Computed values

TiPtSe2Te2, 2D slab, +4% uniaxial strain along a shortest lattice vector, other dimensions held by PET-OMAD-S (machine-learned potential) → energy difference ΔE with respect to the unstrained lattice 9.067 meV per atom, 2D uniaxial stress σ (positive in tension) 1.984 N/m
HfZrTiN3 (P3m1, No. 156), +3% biaxial strain in the (0001) plane, other dimensions held by PET-MAD-S 1.6 (machine-learned potential) → energy difference ΔE with respect to the unstrained lattice 29.34 meV per atom, average in-plane stress (σxx + σyy)/2 (tensile > 0) 13.15 GPa
SiSn (Imm2, No. 44), +2.4% biaxial strain in the (001) plane by MACE-MPA-0 (machine-learned potential) → energy difference ΔE with respect to the unstrained lattice 6.175 meV per atom, average in-plane stress (σxx + σyy)/2 (tensile > 0) 1.462 GPa
Sc3AlN4 (C2/m), -2.4% biaxial strain in the (001) plane, other dimensions held by r²SCAN → energy difference ΔE with respect to the unstrained lattice 22.67 meV per atom, average in-plane stress (σxx + σyy)/2 (tensile > 0) -15.09 GPa
Nb2O5 (niobium pentoxide) (Cmmm, No. 65), +1.2% uniaxial strain along [100] by r²SCAN (remark: doubtful: it includes the strain energy of another functional's geometry) → energy difference ΔE with respect to the unstrained lattice 2.805 meV per atom
Au2CuSn3 (C2/m), +1.5% biaxial strain in the (001) plane, other dimensions held by PET-MAD-S 1.6 (machine-learned potential) → energy difference ΔE with respect to the unstrained lattice 5.117 meV per atom, average in-plane stress (σxx + σyy)/2 (tensile > 0) 2.462 GPa
KNbO3 (potassium niobate) (P4mm, No. 99), +2.25% biaxial strain in the (001) plane by LDA → energy difference ΔE with respect to the unstrained lattice 15.83 meV per atom, average in-plane stress (σxx + σyy)/2 (tensile > 0) 9.203 GPa
Ge3Si11 (Imm2, No. 44), +3% uniaxial strain along [100], other dimensions held by PBEsol → energy difference ΔE with respect to the unstrained lattice 9.599 meV per atom, axial stress under uniaxial loading (tensile positive) 4.916 GPa
CoO (cobalt(II) oxide) (R3m, No. 160), -1% biaxial strain in the (0001) plane by rigid-ion Morse (force field) (remark: doubtful) → energy difference ΔE with respect to the unstrained lattice 1.652 meV per atom, average in-plane stress (σxx + σyy)/2 (tensile > 0) -2.238 GPa
NbMoN2 (P-3m1), -4.5% uniaxial strain along [0001], other dimensions held by PET-OMAD-S (machine-learned potential) → energy difference ΔE with respect to the unstrained lattice 50.37 meV per atom, axial stress under uniaxial loading (tensile positive) -36.55 GPa
PbCd3Se4 (Cm, No. 8), +2.4% biaxial strain in the (100) plane by LDA (remark: doubtful) → energy difference ΔE with respect to the unstrained lattice 6.330 meV per atom
BiScSeTe2, 2D slab, +2.4% uniaxial strain along a shortest lattice vector by CHGNet 0.3.0 (machine-learned potential) → energy difference ΔE with respect to the unstrained lattice 0.963 meV per atom, 2D uniaxial stress σ (positive in tension) 0.420 N/m
In2PAs (P-4m2, No. 115), +2.25% uniaxial strain along [001], other dimensions held by PBEsol → energy difference ΔE with respect to the unstrained lattice 3.262 meV per atom, axial stress under uniaxial loading (tensile positive) 1.775 GPa
α-quartz SiO2 (P3121), +1% biaxial strain in the (0001) plane by PBE → energy difference ΔE with respect to the unstrained lattice 0.363 meV per atom, average in-plane stress (σxx + σyy)/2 (tensile > 0) 0.793 GPa
LiAgSe (P4/nmm, No. 129), -2% biaxial strain in the (001) plane by PBE+D3(BJ) → energy difference ΔE with respect to the unstrained lattice 4.361 meV per atom, average in-plane stress (σxx + σyy)/2 (tensile > 0) -2.061 GPa
HfNiSi2 (Pmn21), +1.5% uniaxial strain along [100] by MACE-MPA-0 (machine-learned potential) → energy difference ΔE with respect to the unstrained lattice 1.541 meV per atom, axial stress under uniaxial loading (tensile positive) 2.287 GPa
cotunnite HfO2 (Pnma), +2% biaxial strain in the (010) plane, other dimensions held by LDA → energy difference ΔE with respect to the unstrained lattice 15.87 meV per atom, average in-plane stress (σxx + σyy)/2 (tensile > 0) 12.88 GPa
LiNaO (P4/nmm, No. 129), -0.8% biaxial strain in the (001) plane by PBEsol → energy difference ΔE with respect to the unstrained lattice 0.627 meV per atom, average in-plane stress (σxx + σyy)/2 (tensile > 0) -0.976 GPa
AgCu2Sn (Pmm2, No. 25), -0.75% uniaxial strain along [001] by PET-OMat-S (machine-learned potential) → energy difference ΔE with respect to the unstrained lattice 0.109 meV per atom, axial stress under uniaxial loading (tensile positive) -0.278 GPa
Al2NP (P3m1), -0.5% biaxial strain in the (0001) plane by PBEsol → energy difference ΔE with respect to the unstrained lattice 0.588 meV per atom, average in-plane stress (σxx + σyy)/2 (tensile > 0) -1.170 GPa
SnGe4SiN8 (Pm, No. 6), -2.4% uniaxial strain along [100], other dimensions held by MACE-MPA-0+D3(BJ) (machine-learned potential) → energy difference ΔE with respect to the unstrained lattice 4.622 meV per atom, axial stress under uniaxial loading (tensile positive) -4.745 GPa
BaSrTi2O6 (BST50) (Pmm2, No. 25), +2.25% uniaxial strain along [100] by vdW-DF-cx → energy difference ΔE with respect to the unstrained lattice 4.794 meV per atom, axial stress under uniaxial loading (tensile positive) 5.477 GPa
TlScF4 (P4/mmm, No. 123), +2% uniaxial strain along [001] by LDA → energy difference ΔE with respect to the unstrained lattice 1.318 meV per atom, axial stress under uniaxial loading (tensile positive) 1.700 GPa
CaLaAlO4 (I4mm), +1% biaxial strain in the (110) plane by MACE-MPA-0 (machine-learned potential) → energy difference ΔE with respect to the unstrained lattice 2.434 meV per atom, average in-plane stress (σxx + σyy)/2 (tensile > 0) 3.113 GPa